Calculated properties

When orthorhombic FePt₃ (space group Pmmn, #59) is calculated with DFT-r2SCAN, the shear modulus is 67.0 GPa, the Young's modulus is 184 GPa, the Poisson ratio is 0.37, the density is 18.1 g/cm³, the hydrostatic bulk modulus is 243 GPa and the universal anisotropy index is 0.35. In the lab, FePt3 (isoferroplatinum, Pm-3m) shows a density of 18.42 g/cm³ (calculated from X-ray cell).

We ran DFT-r2SCAN on CuScTeO6 (space group P42nm) and found that its shear modulus is 89.6 GPa, its Young's modulus is 231 GPa, its Poisson ratio is 0.29, its density is 5.53 g/cm³, its hydrostatic bulk modulus is 180 GPa and its universal anisotropy index is 1.2.

When Y3CrAl3Sn2 (space group P-62m) is calculated with DFT-r2SCAN, the shear modulus is 54.7 GPa, the Young's modulus is 132 GPa, the Poisson ratio is 0.21, the density is 5.28 g/cm³, the hydrostatic bulk modulus is 75.9 GPa and the universal anisotropy index is 0.20.

We ran DFT-r2SCAN on Hf2In3 (space group P4/m) and found that its shear modulus is 54.9 GPa, its Young's modulus is 139 GPa, its Poisson ratio is 0.27, its density is 10.8 g/cm³, its hydrostatic bulk modulus is 99.2 GPa and its universal anisotropy index is 0.33.

We ran DFT-r2SCAN on LaMg8Cu4 (space group I4/mmm) and found that its shear modulus is 23.5 GPa, its Young's modulus is 62.1 GPa, its Poisson ratio is 0.32, its density is 3.96 g/cm³, its hydrostatic bulk modulus is 57.6 GPa and its universal anisotropy index is 1.4.

We ran DFT-r2SCAN on tetragonal MnCuAl₂ (space group P4/mmm, #123) and found that its shear modulus is 66.8 GPa, its Young's modulus is 168 GPa, its Poisson ratio is 0.26, its density is 5.39 g/cm³, its hydrostatic bulk modulus is 116 GPa and its universal anisotropy index is 2.0.

When orthorhombic Mn₂B₃ (space group Cmcm, #63) is calculated with DFT-r2SCAN, the shear modulus is 161 GPa, the Young's modulus is 367 GPa, the Poisson ratio is 0.14, the density is 5.79 g/cm³, the hydrostatic bulk modulus is 162 GPa and the universal anisotropy index is 0.36.

When Ti6GaN (space group R-3) is calculated with DFT-r2SCAN, the shear modulus is 69.2 GPa, the Young's modulus is 178 GPa, the Poisson ratio is 0.28, the density is 5.07 g/cm³, the hydrostatic bulk modulus is 137 GPa and the universal anisotropy index is 0.38.

When TiNb3Ge2C2 (space group P3m1) is calculated with DFT-r2SCAN, the shear modulus is 86.1 GPa, the Young's modulus is 225 GPa, the Poisson ratio is 0.30, the density is 7.30 g/cm³, the hydrostatic bulk modulus is 191 GPa and the universal anisotropy index is 1.4.

When BaMgPt2Zn (space group I-4m2) is calculated with DFT-r2SCAN, the shear modulus is 28.7 GPa, the Young's modulus is 76.7 GPa, the Poisson ratio is 0.34, the density is 9.47 g/cm³, the hydrostatic bulk modulus is 78.3 GPa and the universal anisotropy index is 0.24.

We ran DFT-r2SCAN on hexagonal TiCoSi (space group P6̄2m, #189) and found that its shear modulus is 100 GPa, its Young's modulus is 254 GPa, its Poisson ratio is 0.27, its density is 5.81 g/cm³, its hydrostatic bulk modulus is 181 GPa and its universal anisotropy index is 0.89.

We ran r²SCAN+U on γ-MnO₂ (space group C2/m, #12) and found that its shear modulus is 84.3 GPa, its Young's modulus is 220 GPa, its Poisson ratio is 0.30, its density is 4.97 g/cm³, its hydrostatic bulk modulus is 172 GPa and its universal anisotropy index is 3.5. In experiments on MnO2 (phase not stated), the density is 5.03 g/cm³ (synthetic) and the bulk modulus is 340 GPa (polycrystal, adiabatic, Birch-Murnaghan fit, initial density 4.31 g/cm3, shock-wave Hugoniot).